{"compound": "C dangling bond (backed by three Si, a C adatom over a second-layer C) with added NH2 near the interface of SiO2 on the polar faces of 4H-SiC", "system": "depth 0.4 Å in a-SiO2 from interface 1, on Si-face 4H-SiC (0001)", "method": "r2SCAN", "remark": "one site in one model; shallow levels aren't counted; a lower structure may be missing; the passivant also bonds to other atoms; the defect moves or rebonds away from this site; its depth differs with its charge", "stable charge state at the VBM of 4H-SiC [e]": 2, "stable charge state at the CBM of 4H-SiC [e]": 0.00}
{"compound": "clean Si(001)-(2×1) surface", "system": "band of the rock of GeH2 bonded to two Ge (mixed with the wag of H bonded to Ge and Si; one mode per cell) at the reacting site after the step Ge2H6(g) → Ge2H5* + H* (at the two atoms of one dimer (bare Ge and bare Ge)), supercell cross-section 2.4 nm²", "method": "r2SCAN+rVV10", "remark": "the product may have lower forms", "harmonic frequency [1/cm]": 333, "harmonic freq. (deuterated, H → D) [1/cm]": 247}
{"compound": "Li-for-Zr substitution in amorphous ZrB2", "system": "mean of the per-site values", "method": "r2SCAN", "remark": "not checked against measurements; a learned potential made the glass; sites were chosen for an easy hop of the host's atom", "vacancy binding energy, E_b, with a neighbouring Zr vacancy (positive if attractive) [eV]": 0.08, "migration energy for exchange with a neighbouring Zr vacancy [eV]": 0.25, "vacancy-hop activation energy relative to Zr self-diffusion (migration barrier difference minus binding energy) [eV]": -1.12}
{"compound": "gas-phase abstraction Co(EtCp)2 + H → Co(cyclo[C(CHCH3)CHCHCHCH])(EtCp) + H2", "method": "ωB97X-D3(BJ)", "Δ_rS(298 K, 1 bar) [J/(mol K)]": 32.0, "ΔZPVE from reactants to products [kJ/mol]": -7.3}
{"compound": "HBr-modified a-HfO2 (7.5 HBr per nm² added to the bare surface)", "system": "recoil ejection of HfBr3 from the surface, outward normal recoil of the entire HfBr3 group, E = 3.584 eV (2 Hf-Br + 1 Hf-O bonds to the substrate, Hf depth 1.29 Å from the topmost atom), 1.19 nm² lateral cell, 0 K, 1 trajectory, ejected fragment = kicked atoms + ligands carried along − any that split off", "method": "r2SCAN molecular dynamics", "remark": "may be off, as the trajectory didn't conserve energy well; a learned potential made the glass", "surface-ward force on the departing fragment at 41.8 fs [eV/Å]": 2.38, "surface-ward force on the departing fragment at 91.3 fs [eV/Å]": 2.26, "surface-ward force on the departing fragment at 154.3 fs [eV/Å]": 1.77, "surface-ward force on the departing fragment at 235.3 fs [eV/Å]": -0.09, "surface-ward force on the departing fragment at 329.8 fs [eV/Å]": -0.22, "surface-ward force on the departing fragment at 424.3 fs [eV/Å]": 0.38}
{"compound": "monoclinic zirconium oxide", "system": "niobium-for-zirconium substitution complexed with a germanium-for-zirconium substitution (Nb_{Zr}–Ge_{Zr}), charge -2, spin 1/2, about C1 symmetry, nucleus: Zr with 7 O at 2.05 to 2.28 Å, 3.42 Å from the atom with the most spin", "method": "DD-PBE0 on HSE06 geometries", "remark": "hardly checked against measurements for such a metal; the isotropic part lacks core polarization", "⁹¹Zr anisotropic hyperfine coupling constant b (A∥ = a + 2b) [MHz]": -0.53}
{"compound": "Ag interstitial in a-SiOCN with 11% H", "system": "total charge +1, sample mean over the set of cells", "method": "HSE06 on r2SCAN geometries", "remark": "not checked against measurements; the glass is a bond-switching model", "E_m for migration 10 Å away from the lowest-energy site [eV]": 0.96}
{"compound": "surface step IrCl(CO)3* + H* → Ir(CO)3* + HCl* on the Al/Ir-terminated IrAl(110) surface at a preadsorbed H coverage of 7.8 nm⁻²", "system": "cell cross-section 1.02 nm^2", "method": "optB88-vdW//rev-vdW-DF2", "remark": "the same calculation in rev-vdW-DF2 missed its lab check on clean surfaces' barriers; a bond is so stretched that an adsorbate may be little more than its pieces; an adsorbed state may be short-lived; the layer rearranges into a higher form than its reference, and a lower one may exist", "activation barrier from reactants adsorbed at infinite separation [eV]": 1.15}
{"compound": "single Y atom on freestanding 1T-PtS2 monolayer with two S vacancies at nearest sites on opposite faces", "method": "RPBE on r2SCAN+rVV10 geometries", "remark": "the same calculation in r2SCAN+rVV10 missed its lab check; the empty opening is metastable; a lower state that displaces an atom of the sheet isn't counted", "binding energy at the most stable site, relative to the free atom (positive = bound) [eV]": 6.40, "ΔE at the most stable site, relative to an adatom on the defect-free sheet [eV]": -2.63}
{"compound": "cubic diamond (carbon)", "system": "rhenium on a lattice site (Re_{C}), μ_tot(q = 0) = 1 μB, μ_tot(q = -1) = 0 μB", "method": "HISS", "mass-weighted displacement ΔQ between charge states 0 and -1 [amu^½ Å]": 0.18, "largest single-atom relaxation between charge states 0 and -1 [Å]": 0.01}
{"compound": "zircon-type hafnium orthosilicate", "system": "hydrogen at an interstitial site complexed with a silicon antisite on the hafnium site (H_{i}–Si_{Hf}), charge +2, spin 1/2, about C1 symmetry, nucleus: Si with 5 O at 1.68 to 1.92 Å and 1 Si at 2.51 Å, part of the defect, 3.18 Å from the atom with the most spin", "method": "r2SCAN on HSE06 geometries", "remark": "the isotropic part lacks core polarization", "isotropic hyperfine interaction with the ²⁹Si nucleus [MHz]": 1.20, "²⁹Si dipolar hyperfine coupling T (A∥ = a_iso + 2T) [MHz]": -0.32}
{"compound": "B1-phase ZnO with Li occupying 4.17% and B occupying 4.17% of cation sites", "system": "zero external stress, random alloy modelled by one Zn44Li2B2O48 SQS", "method": "r2SCAN+rVV10", "remark": "this method missed its lab check", "total energy difference with respect to the wurtzite phase [meV per formula unit]": 160.6}
{"compound": "clean Ir(111) single-crystal surface", "system": "ordered monolayer of the phosphonic acid C18H39O3P (R-PO(OH)2 → RPO3* + H2, R = octadecyl), 3.93 molecules/nm², 1 per cell", "method": "BEEF-vdW on rev-vdW-DF2 geometries", "remark": "not checked against measurements; a thicker slab probably binds a little more strongly", "monolayer formation energy per molecule from the uncoated substrate and the vapor (negative values favorable) [eV]": -1.64}
{"compound": "GeO2 with an amorphous structure", "system": "reaction Ge-O + HCl → Ge-Cl + H-O of one molecule with one Ge-O bond, a single typical 1.74 Å bond between the attacked Ge (bound to 4 O) and the leaving O (bound to 2 Ge, bond angle 127°)", "method": "PBE0-D3(BJ) on r2SCAN+rVV10 geometries", "remark": "barely checked against measurements; a learned potential made the glass; other bonds change too; probably about 0.2 eV too low, to judge by coupled cluster on molecules; the attacked bond doesn't fully break; a higher saddle may lie on the way", "relative TS energy ΔE_TS (w.r.t. the gas-phase reactant and guest-free glass) [eV]": 0.77, "activation energy relative to the molecule's lowest-energy state next to the bond [eV]": 1.17}
{"compound": "a-In–Ga–Zn–O with cation ratio In:Ga:Zn = 1:4:1", "system": "Ga atom (neighbours O at 1.80, 1.83, 1.88 and 1.96 Å; nearest metal Ga at 3.09 Å; 3.34 Å from the defect) at an O vacancy (charge +2; the missing O was bonded to 3 Ga; nearest metals Ga at 2.4 Å, Ga at 2.8 Å, Ga at 2.9 Å, Ga at 3.2 Å and Ga at 3.3 Å)", "method": "HSE06 on r2SCAN geometries", "remark": "such values missed their lab check; a learned potential made the glass; includes a lasting rearrangement of the glass", "⁷¹Ga quadrupole coupling C_Q (eQV_zz/h) [MHz]": 29.2, "η_Q": 0.08}
{"compound": "Pt (platinum)", "space_group": "Fm-3m", "system": "non-close-packed step running along [11-2] on the (111) surface, vicinal (132), 5.5 Å terraces, step height 1 ML, no reconstruction, Pt site with CN = 10 for r_cut = 3.32 Å", "method": "PBEsol", "outward displacement from the bulk position normal to the vicinal surface [Å]": 0.14, "mean bond strain with respect to the bulk crystal [%]": 0.3, "centroid of the occupied d-projected DOS with respect to E_F [eV]": -2.90}
{"compound": "gaseous Pt(CO)3(py)", "system": "name: tricarbonyl(pyridine)platinum", "method": "G0W0@ωB97X-D3(BJ)//ωB97X-D3(BJ)", "remark": "not checked against measurements", "negative of the energy of occupied level 7 relative to vacuum, counted from the highest, degenerate levels grouped [eV]": 13.6, "negative of the energy of occupied level 8 relative to vacuum, counted from the highest, degenerate levels grouped [eV]": 14.3, "negative of the energy of occupied level 9 relative to vacuum, counted from the highest, degenerate levels grouped [eV]": 14.8, "negative of the energy of occupied level 10 relative to vacuum, counted from the highest, degenerate levels grouped [eV]": 15.3, "negative of the energy of occupied level 11 relative to vacuum, counted from the highest, degenerate levels grouped [eV]": 15.4, "negative of the energy of occupied level 12 relative to vacuum, counted from the highest, degenerate levels grouped [eV]": 15.4}
{"compound": "aqueous reaction of the HF2⁻ ion with WO2(OH)-NHWO2OH (a model cluster for the oxidised surface of tungsten nitride) that breaks the W–N bond", "system": "plus 3 explicit H2O, etchant conc. 1 M, route beginning with attachment of the incoming group to the metal", "method": "ωB97M-V/SMD//B3LYP-D4", "remark": "this method missed its lab check; includes the metal's uptake of water; the metal may hold too few waters; forms with a further bridge, which can be much lower, were left out", "complexation free energy at 25 °C (reactant complex minus separated reactants) [kJ/mol]": -57.6, "Gibbs free energy of the first transition state (W-F bond formation and H transfer) relative to the separated reactants at 25 °C [kJ/mol]": -38.0, "Gibbs energy with respect to the infinitely separated reactants of the intermediate with the bond intact and a new group other than water coordinated to the metal at 25 °C [kJ/mol]": -92.5, "G_rel(TS2) at 25 °C (W–N bond rupture, isolated reactants = 0) [kJ/mol]": -60.3, "product-complex free energy at 25 °C, referenced to the free reactants [kJ/mol]": -166.6}
{"compound": "zinc-blende GeSi", "space_group": "F-43m", "system": "S on Ge's site, ordered model, neutral, 1e20 defects/cm³", "method": "PBEsol (partly with r2SCAN force constants) + T-matrix and Boltzmann transport", "remark": "the same calculation in r2SCAN missed its lab check; rough, as its electronic state depends on the k-points; the real, disordered material conducts heat much less well; the force constants are rough", "κ_lat at 300 K with boundary scattering (L = 20 nm) [W/mK]": 6.66, "κ_lat at 300 K with boundary scattering (L = 100 nm) [W/mK]": 11.7, "κ_lat at 300 K with boundary scattering (L = 1000 nm) [W/mK]": 16.3}
{"compound": "a-In–Ga–Zn–O with cation ratio In:Ga:Zn = 5:1:6", "system": "In atom (bonded to 5 O; 3.79 Å from the defect) at interstitial H (charge -1; as a hydroxyl; nearest metals Zn at 2.6 Å, In at 2.7 Å, Ga at 2.8 Å, Zn at 2.8 Å and In at 2.8 Å)", "method": "HSE06 on r2SCAN geometries", "remark": "such values missed their lab check, which had only other elements; a learned potential made the glass; it may ionize in a larger cell; metals trap two of the electrons, and in HSE06 such forms are almost never as stable as charge +1", "¹¹⁵In quadrupolar coupling constant C_Q [MHz]": -277}
{"compound": "Si30C10O55H30 supercell representing OSG (SiCOH) with 1 terminal methyl per 3 Si", "system": "reaction Si-O + H2S → Si-SH + H-O of one molecule with one Si-O bond, initial state with the molecule next to one representative site: d(Si–O) = 1.6 Å, ∠Si–O–Si = 145°, attacked Si neighbors 4 O, leaving O neighbors 2 Si", "method": "r2SCAN+rVV10", "remark": "the glass is a bond-switching model", "net Bader charge of the silicon atom under attack [e]": 3.27, "Bader charge on the leaving O atom [e]": -1.63, "Bader charge of the molecule-derived S [e]": 0.08, "QTAIM charge of the transferred H atom [e]": -0.03}
{"compound": "BN (boron nitride)", "space_group": "F-43m", "system": "vanadium-for-boron substitution, μ_tot(q = +1) = 1 μB, μ_tot(q = 0) = 2 μB", "method": "HSE06", "(+/0) defect level above the top of the valence band [eV]": 1.91, "(+/0) defect level below the bottom of the conduction band [eV]": 3.88}
{"compound": "low-cristobalite SiO2(101) carrying 4.9 single (Q³) SiOH groups per 100 Å²", "system": "reaction O-SiH3* + AcOH → O-SiH2(OAc)* + H2 (co-reactant's ligand exchange; following O-H* + SiH3(NiPr2) → O-SiH3* + HNiPr2; the grafted Si is bonded to one O of the surface), slab area 1.63 nm² per cell", "method": "rev-vdW-DF2//r2SCAN+rVV10", "remark": "r2SCAN+rVV10 missed its lab check on barriers", "activation energy E_a measured from the adsorbed state [eV]": 1.06, "transition-state energy relative to the separated reactants [eV]": 0.24, "ΔE‡_rev (adsorbed products → TS) [eV]": 1.37}
{"compound": "A-lanthanum(III) oxide", "system": "copper-for-lanthanum substitution (Cu_{La})", "method": "DD-RSH-CAM", "remark": "the carriers may be the host's own; a charge may not be stable; a further charge may be stable; this method missed its lab check", "highest stable charge state [e]": 4}
{"compound": "β-Si3N4(0001) with 6.0 NH2/nm² and 6.0 NH/nm²", "system": "loss peak (mostly the C-H stretch of CH2 bonded to C and N) in the infrared difference spectrum (after less before, reacting groups only, field normal to the surface, 20 cm-1 line width) of the step N-Hf(NH2)(NEtMe)2* + NH3 → N-Hf(NH2)2(NEtMe)* + HNEtMe (earlier: Hf(NEtMe)4 binds at N-H and loses NEtMe as HNEtMe, then NH3 replaces the grafted group's NEtMe with NH2, releasing HNEtMe), supercell cross-section 1.5 nm²", "method": "r2SCAN+rVV10", "remark": "such values missed their lab check in r2SCAN+rVV10; the product may have lower forms", "harmonic frequency [1/cm]": 3019}
{"compound": "SiH3CH3 adsorbed on Si-terminated MnP-type RhSi(011) (axes b < a < c) precovered with 10.1 F per nm²", "system": "cell cross-section 1.58 nm^2", "method": "rev-vdW-DF2", "remark": "the surface itself rearranges; the layer rearranges into a lower form than its reference; the layer has a lower arrangement that the search missed; may include a further rebuilding of the surface", "net QTAIM charge on the adsorbate [e]": 0.21, "adsorption-induced work function shift Δφ [eV]": -0.50, "highest-frequency harmonic mode of the adsorbate [1/cm]": 3069}
{"compound": "reaction O2* → 2 O* on Si-terminated HfSi(210) (axes b < c < a)", "method": "r2SCAN+rVV10//rev-vdW-DF2", "remark": "the same calculation in rev-vdW-DF2 missed its lab check; it probably has a faster way to split; the saddle is mainly another motion than the bond's breaking", "forward barrier E_a,fwd, referenced to the adsorbed reactant [eV]": 0.09, "E_a,app (from the gas-phase reactant) [eV]": -2.66}
{"compound": "entrance complex for the Al(C2H4)(C2H5)2 + CHF3 abstraction channel of the gas-phase Al(C2H5)3 + CF3 reaction", "system": "multiplicity = 2", "method": "r2SCAN-D4//ωB97X-D3(BJ)", "remark": "not checked against measurements", "H(298 K) − ΣH(free reactants, 298 K) [kJ/mol]": -11.5}
{"compound": "aqueous complexation of [ReO3(OH)(H2O)] by C2H2O4 to produce [ReO3(C2HO4)(H2O)2]", "system": "ligand, in any protonation state: oxalate", "method": "ωB97M-V/SMD//B3LYP-D4 with 12 explicit outer waters plus a DLPNO-CCSD(T) correction found without them", "remark": "not checked against measurements, and ωB97M-V/SMD's mean absolute error on binding constants is 2.5 log units; a species may have a lower form", "decimal logarithm of the equilibrium constant K at 25 °C": 0.5}
{"compound": "reaction WCl* → W* + Cl* on Si-terminated tetragonal WSi2(112) precovered with 12.1 Si per nm²", "system": "cell cross-section 1.24 nm^2", "method": "harmonic transition-state theory on r2SCAN+rVV10//rev-vdW-DF2", "remark": "the same calculation in rev-vdW-DF2 missed its lab check on clean surfaces' barriers; the surface itself rearranges; the layer rearranges into a higher form than its reference, and a lower one may exist", "log10 k_b (s⁻¹ per site, unit coverages) at 300 °C": 5.6}
{"compound": "Σ9 (221) symmetric tilt boundary about [1-10] in fcc Al, with Pb on an Al site", "system": "1 Pb atom per 0.48 nm² of GB, loaded normal to the GB at 0 K, lateral dimensions fixed, 80-site bicrystal, minimum width 5.6 Å, GB spacing 14 Å, strain relative to the clean bicrystal length, tension positive", "method": "PBEsol", "remark": "a rearranged structure's, as it has already given way in part", "σ_n at ε = 15% [GPa]": 7.3, "σ_n at ε = 18% [GPa]": 8.5, "σ_n at ε = 19.5% [GPa]": 9.0}
{"compound": "wurtzite aluminum nitride", "system": "nitrogen monovacancy complexed with a hafnium-for-aluminum substitution (V_{N}–Hf_{Al}), μ_tot(q = +3) = 1 μB, μ_tot(q = +2) = 0 μB", "method": "HISS + one-dimensional multiphonon theory with HSE06 coupling", "remark": "the pair isn't bound at some charges; the repulsion is overstated; such values missed their lab check badly, and real capture can be far faster", "hole capture cross-section σ_p at 300 K via direct multiphonon emission, defect charge q = +2 before capture [cm²]": 8e-21}